Computed values

dolomite-type SrSn(BO3)2, (01-12) surface plane, terminated by a half-occupied layer of O over B, O, a half-occupied layer of O and SrSn, from the bulk band edges; r2SCAN meta-GGA; electron affinity: 3.17 eV
Ga2GeO4 [Ama2], (010) surface plane, terminated by a half-occupied layer of O over Ge; r2SCAN meta-GGA; energy of filled surface states above the top of the valence band: 0.73 eV; onset of empty surface states below the bulk CB edge: 0.33 eV; half the trace of the surface stress tensor (tensile positive): -0.8 N/m
sillimanite (Al2SiO5) [Pnma], Al on Si's site, in the growth that favours it most; r2SCAN with HSE06 band edges; defect formation energy E^f for a mid-gap Fermi level: 0.23 eV
dicalcium hexaborate [P21/c], vanadium on the Ca site, at (0.42, 0.16, 0.64) on a 4e lattice site; r2SCAN with HSE06 band edges; zero-phonon line energy E_ZPL for capture of an electron by the defect with charge +1: 4.89 eV; reorganization energy for electron capture by the q = +1 defect: 1.27 eV; mean phonon energy E_ph for capture of an electron by the +1 charge state: 86 meV; Huang–Rhys factor S (lower bound, electron capture, q = +1): 14.8; classical barrier for electron capture by multiphonon emission at a center of charge +1: 2.57 eV; emission peak energy for radiative electron capture in charge state +1: 3.62 eV
ICl3 [P21/c], self-trapped electron; r2SCAN+rVV10; self-trapping energy: 0.67 eV; energy level below the conduction band minimum: 1.63 eV; energy cost of the lattice distortion: 0.96 eV; hopping barrier: 0.38 eV
La2MgNiO6 [R-3], missing Ni atom; HSE06 hybrid DFT (remark: further charges may be stable); (0/2+) charge transition level above the VBM: 0.56 eV; (0/2+) charge transition level below the CBM: 2.11 eV; (2-/0) charge transition level above the VBM: 1.43 eV; (2-/0) charge transition level below the CBM: 1.25 eV; (4-/2-) charge transition level above the VBM: 1.62 eV; (4-/2-) charge transition level below the CBM: 1.05 eV
Zr3AlN [Cmcm], magnesium dissolved at low concentration; r2SCAN meta-GGA (remark: it replaces Al; with a chemical potential of -1.34 eV for the replaced atom); dissolution energy from the elemental solute: 0.33 eV
polar orthorhombic zirconia, Al on the Zr site; HSE06 hybrid DFT; (-/+) charge transition level above the VBM: 1.37 eV; (-/+) charge transition level below the CBM: 4.14 eV
Tl4Nb2S11 [P-1], (110) surface plane, terminated by TlS3 over Tl; r2SCAN+rVV10; specific surface energy: 0.21 J/m²
Ca4Bi1.467As0.533O [I4/mmm], statistically disordered mixed crystal; r2SCAN+rVV10; average Ca–Bi bond length: 3.30 Å; average Ca–As bond length: 3.19 Å
keatite (silica) [P43212], (101) surface plane, terminated by SiO over O; r2SCAN meta-GGA; specific surface energy: 1.95 J/m² [lab value: SiO2 (amorphous): mean surface energy 0.26 J/m² (296 K, total surface energy (enthalpy), heat of solution)]
Ga4SiO8 [C2/m], interstitial Si; r2SCAN with HSE06 band edges; (-/0) charge transition level above the VBM: 4.59 eV; (-/0) charge transition level below the CBM: 0.01 eV